Computed values

With HSE, we obtain for a free-standing 2D crystal of PbSb2Te4 an electron affinity of 4.2 eV.
With GGA-PBEsol, we obtain for tetragonal NdZn2Si2 (I4/mmm, tetragonal) a magnetic moment of 0.7 μB/atom.
Calculations on NbMo3C2N2 (P3m1) (+1.6% uniaxial strain along [11-20]) with optB86b-vdW yield a density of states within about 0.2 eV of the Fermi level of 0.352 states/eV per atom.
With GGA-PBE, we obtain for a sheet of SnPtS3Se (+3% uniaxial strain along a shortest lattice vector) an energy relative to the unstrained cell of 7.558 meV/atom and a uniaxial stress, positive in tension of 2.083 N/m.
Calculations on rhombohedral MgCr4Se8 (R3m, rhombohedral) with MACE-MPA-0 (machine-learned potential) (remark: doubtful) yield a shear modulus (Hill average) of 21.66 GPa, a Young's modulus (Hill average) of 54.72 GPa, a Poisson's ratio (Hill average) of 0.263, a longitudinal speed of sound in a polycrystal of 3.649 km/s, a transverse speed of sound in a polycrystal of 2.069 km/s and an elastic Debye temperature of 245.1 K.
With GGA-PBEsol, we obtain for hexagonal TiZn2 (P63/mmc, hexagonal) (lattice fixed to that of MgZn2) a mean distance to the nearest neighbour of 2.663 Å and a mean distance from the Ti site to its 16 nearest neighbours of 3.030 Å.
With GGA-PBEsol, we obtain for rhombohedral CuHV2O6 (R3, rhombohedral) a volume of 9 Å³/atom.
Calculations on SrAl2TiO6 (P4/mmm) with HSE06+D3(BJ)-ATM yield a theoretical band gap of 1.3 eV.
Calculations on orthorhombic WMoO4 (Cmmm, orthorhombic) with GGA-PBE (remark: doubtful: it includes the strain energy of another functional's geometry) yield a formation energy of -1.9 eV/atom.
In the lab, unstrained CuCr2Se4 (spinel, Fd-3m) shows a density of 5.818 g/cm³ (ceramic, X-ray density). Calculations on spinel CuCr2Se4 (-0.8% [001] uniaxial strain) with GGA-PBEsol yield a density of 6.025 g/cm³, a mean distance to the nearest neighbour of 2.380 Å, a shortest distance from Cu to its first shell of neighbours of 2.341 Å, a longest distance from Cu to its first shell of neighbours of 2.341 Å and a mean transverse strain of 0.278 %.
Calculations on ZrTaSi2 (Amm2) with PET-OMAD-S (machine-learned potential) (remark: without LO-TO splitting) yield a highest zone-center phonon of 377 cm-1.
With GGA-PBE, we obtain for tetragonal NbZrO4 (P4/nbm, tetragonal) a density of 6.094 g/cm³, a mean distance to the nearest neighbour of 2.015 Å, a lattice constant a of 5.156 Å, a lattice constant c of 5.087 Å and a mean distance from the Nb site to its 4 nearest neighbours of 1.974 Å.
Calculations on Hg6SeTe5 (P3m1) (+2.4% shear strain between [1-100] and [0001]) with DFT-LDA yield an energy relative to the unstrained cell of 0.731 meV/atom and a shear stress of 0.296 GPa.
Calculations on TaTi3Si3Ge (Pmm2) (-1.2% biaxial strain in the (001) plane) with MACE-MPA-0 (machine-learned potential) yield a volume of 15 Å³/atom.
Calculations on orthorhombic TiMoVN3 (Imm2, orthorhombic) with WC yield a density of states within about 0.2 eV of the Fermi level of 0.628 states/eV per atom.
Calculations on V2Mo2Ge3Si5 (Amm2) with GGA-PBEsol yield a density of states within about 0.4 eV of the Fermi level of 0.353 states/eV per atom.